Computed values

Compound & Case & Method & Remark & log10 of the bimolecular rate constant in cm³/(molecule·s) at 100 °C (high-pressure limit) & log10 of the bimolecular rate constant in cm³/(molecule·s) at 200 °C (high-pressure limit) & log10 of the bimolecular rate constant in cm³/(molecule·s) at 300 °C (high-pressure limit) & log10 of the bimolecular rate constant in cm³/(molecule·s) at 400 °C (high-pressure limit) \\
\hline
the gas-phase protolysis NbCl4I + HI → NbCl3I2 + HCl & - & transition-state theory with Eckart tunneling on r2SCAN-D4//ωB97X-D3(BJ) & the same calculation in ωB97M-V missed its lab check on rates & -16.5 & -15.9 & -15.5 & -15.2 \\
the gas-phase abstraction Cu(Me-amd) + Cl → Cu(CH3NC(CH3)NCH2) + HCl & Me-amd: N,N'-dimethylacetamidinate & transition-state theory with Eckart tunneling on r2SCAN-D4//ωB97X-D3(BJ) & not checked against measurements; in ωB97M-V at 300 °C it's limited by collisions, so only an upper bound; overstated, as the saddle lies below the reactants; the pair may be trapped as a complex & -9.4 & -9.3 & -9.3 & -9.3 \\
homogeneous gas reaction in which SiCl(CH$_{3}$)$_{3}$ and GeH$_{4}$ swap ligands to yield SiH(CH$_{3}$)$_{3}$ and GeH$_{3}$Cl & - & transition-state theory with Eckart tunneling on PW6B95-D3(BJ)//ωB97X-D3(BJ) & not checked against measurements & -41.5 & -35.5 & -31.5 & -28.7 \\
gas-phase reaction TaI$_{5}$ + H$_{2}$O$_{2}$ → Ta(OOH)I$_{4}$ + HI & - & transition-state theory with Eckart tunneling on PBE0-D3(BJ)//ωB97X-D3(BJ) & the same calculation in ωB97M-V missed its lab check on rates & -18.3 & -17.6 & -17.0 & -16.6 \\
the gas-phase abstraction Ru(cymene)(tmm) + F → Ru(cyclo[C(CH(CH3)2)CHCHC(CH2)CHCH])(tmm) + HF & cymene: p-cymene, tmm: trimethylenemethane & transition-state theory with Eckart tunneling on PW6B95-D3(BJ)//ωB97X-D3(BJ) & not checked against measurements; in ωB97M-V at 300 °C it's limited by collisions, so only an upper bound; overstated, as the saddle lies below the reactants & -9.3 & -9.2 & -9.2 & -9.2 \\
the gas-phase oxidative addition RhCl3 + PH3 → RhH(PH2)Cl3 & - & transition-state theory with Eckart tunneling on PW6B95-D3(BJ)//ωB97X-D3(BJ) & the same calculation in ωB97M-V missed its lab check on rates; a ground state's spin is unsure; spin-contaminated; a lower saddle may exist; overstated, as the saddle lies below the reactants; may be far slower at low pressure; the pair may be trapped as a complex & -10.4 & -11.0 & -11.4 & -11.6 \\
WBr5 + SiH2Cl2 → W(SiHCl2)Br4 + HBr (silylation, gas phase) & - & transition-state theory with Eckart tunneling on PW6B95-D3(BJ)//ωB97X-D3(BJ) & not checked against measurements; strong spin-orbit coupling is left out & -29.2 & -26.2 & -24.2 & -22.8 \\
the gas-phase abstraction Sc(Me-amd)Cp2 + CH3 → Sc(CH3NC(CH2)NCH3)Cp2 + CH4 & Me-amd: N,N'-dimethylacetamidinate & transition-state theory with Eckart tunneling on PW6B95-D3(BJ)//ωB97X-D3(BJ) & not checked against measurements & -17.9 & -17.3 & -16.7 & -16.3 \\
homogeneous gas reaction in which GaH$_{2}$(C$_{2}$H$_{5}$) and SiH$_{4}$ swap ligands to yield GaH$_{3}$ and SiH$_{3}$CH$_{2}$CH$_{3}$ & - & transition-state theory with Eckart tunneling on CCSD(T)//ωB97X-D3(BJ) & not checked against measurements; its basis overbinds saddles with such heavy atoms, so the barrier is probably too low & -29.7 & -26.3 & -24.0 & -22.4 \\
gas-phase reaction Ir(C$_{2}$H$_{4}$)(acac) + CH$_{4}$ → IrH(C$_{2}$H$_{4}$)(acac)(CH$_{3}$) & acac: acetylacetonate & transition-state theory with Eckart tunneling on PW6B95-D3(BJ)//ωB97X-D3(BJ) & the same calculation in ωB97M-V missed its lab check on rates; in ωB97M-V at 300 °C it's limited by collisions, so only an upper bound; overstated, as the saddle lies below the reactants; may be far slower at low pressure & -9.2 & -9.2 & -9.2 & -9.2 \\
gas-phase reaction MoO$_{2}$(acac)2 + N$_{2}$H$_{4}$ ⟶ MoO(NH$_{2}$NH)(acac)2(OH), an addition & acac: acetylacetonate & transition-state theory with Eckart tunneling on PW6B95-D3(BJ)//ωB97X-D3(BJ) & not checked against measurements; part of the path wasn't followed, so the barrier may be higher; may be far slower at low pressure & -30.2 & -27.2 & -25.1 & -23.6 \\
protolysis of Ta(C5H5)(CO)4 with HCOOH in the gas phase, yielding Ta(HCOO)(CO)$_{4}$ + CpH & - & transition-state theory with Eckart tunneling on r2SCAN-D4//ωB97X-D3(BJ) & the same calculation in ωB97M-V missed its lab check on rates & -30.8 & -27.6 & -25.4 & -23.8 \\